When the ZrSi/BeTe(001) metal-semiconductor junction is calculated with r²SCAN, the interfacial energy is 1.14 J m-2.

When the Mo₂N/GaN(101̄0) metal-semiconductor junction is calculated with r²SCAN, the interfacial energy is 2.02 J m-2.